Simulation summary

Calculations on Cu2P (Fm-3m) with HSE yield a density of states within about 0.2 eV of the Fermi energy of 0.308 states/eV per atom and an average band velocity magnitude at EF of 9.830 10⁵ m/s. Calculations on HfMo5Ge2 (P-4m2) with r2SCAN+SOC yield a density of states within about 0.2 eV of the Fermi energy of 0.457 states/eV per atom. Calculations on ordered CdSe0.5Te0.5 (P4/mmm) with r²SCAN yield a density of states within about 0.2 eV of the Fermi energy of 0.276 states/eV per atom and an average band velocity magnitude at EF of 4.082 10⁵ m/s. With LDA, we obtain for ZrTaSi (P4/nmm) a density of states within about 0.2 eV of the Fermi energy of 0.450 states/eV per atom. Calculations on CdMg2Cu2 (I4/mmm) with MS1 (remark: doubtful) yield a density of states within about 0.2 eV of the Fermi energy of 0.314 states/eV per atom. Calculations on ordered Mg0.5Hg0.5MnTe2 (Pm) with GGA-PBEsol (remark: not the ground state) yield a density of states within about 0.2 eV of the Fermi energy of 0.080 states/eV per atom, a spin polarization near the Fermi level of 2.14 % and a largest single-site spin moment (m_max) of 4.378 μ_B. Calculations on YAgAl (P-62m) (on the lattice of YCuAl) with rev-vdW-DF2 yield a density of states within about 0.2 eV of the Fermi energy of 0.455 states/eV per atom. Calculations on W2Cu (P-3m1) with BEEF-vdW yield a density of states within about 0.2 eV of the Fermi energy of 0.702 states/eV per atom, an average band velocity magnitude at EF of 4.166 10⁵ m/s, a Drude plasma energy ħω_p averaged over directions of 5.216 eV, an in-plane Drude plasma frequency of 4.784 eV, an unscreened plasma frequency along c of 5.987 eV and a product of resistivity and electron mean free path, averaged over directions of 9.488 10⁻¹⁶ Ω m². Experiment gives unstrained Fe3Pt (Cu3Au type, Pm-3m) an ordered moment of 2.7 μB (for Fe, 4.2 K, atomically ordered). Calculations on L12 Fe3Pt ((111) biaxial strain, ε = +1.5%) with r2SCAN+SOC yield a density of states within about 0.2 eV of the Fermi energy of 0.705 states/eV per atom, a largest single-site spin moment (m_max) of 3.051 μ_B and a magnitude of the largest atomic orbital magnetic moment of 0.082 μ_B. Calculations on LaRhP (I4_1md) with optB88-vdW yield a density of states within about 0.2 eV of the Fermi energy of 0.565 states/eV per atom. Calculations on ordered Ta1.5Nb0.5W (P4/mmm) with GGA-PBEsol yield a density of states within about 0.2 eV of the Fermi energy of 0.945 states/eV per atom, a Drude plasma energy ħω_p averaged over directions of 7.261 eV, an in-plane Drude plasma frequency of 7.764 eV, an unscreened plasma frequency along c of 6.134 eV, a product of resistivity and electron mean free path, averaged over directions of 5.956 10⁻¹⁶ Ω m² and a ρλ figure of merit for basal-plane transport of 5.181 10⁻¹⁶ Ω m². With AM05, we obtain for CaAgZnAl2 (Imm2) (in the unit cell of SrAgZnAl2) a density of states within about 0.2 eV of the Fermi energy of 0.448 states/eV per atom. With GGA-PBEsol, we obtain for Ti3TaN (Pm-3m) a density of states within about 0.2 eV of the Fermi energy of 0.566 states/eV per atom, a Voigt–Reuss–Hill shear modulus of 98.21 GPa, a Hill-averaged Young's modulus of 251.9 GPa, a C11 of 295.2 GPa, a C12 of 141.7 GPa and a C44 of 115.8 GPa. With HSEsol, we obtain for Ag2SbS3 (Imm2) (remark: doubtful: it relaxed to a cell whose proportions differ from the given one's by over 8%) a density of states within about 0.2 eV of the Fermi energy of 0.076 states/eV per atom, a Voigt–Reuss–Hill shear modulus of 15.52 GPa, a Hill-averaged Young's modulus of 42.15 GPa, a Poisson's ratio from the Hill-averaged bulk and shear moduli of 0.358, a polycrystalline longitudinal sound velocity of 3.718 km/s and a transverse sound velocity vt of the polycrystalline aggregate of 1.747 km/s. Calculations on SrLaPdIn (F-43m) with HSE yield a density of states within about 0.2 eV of the Fermi energy of 0.618 states/eV per atom and an average band velocity magnitude at EF of 4.608 10⁵ m/s. Calculations on Au4AgSn3 (Pmm2) (under uniaxial strain of -1% in the [001] direction) with HSE yield a density of states within about 0.2 eV of the Fermi energy of 0.341 states/eV per atom, an E_strain of 0.348 meV per atom and a σ (uniaxial, tension positive) of -0.507 GPa.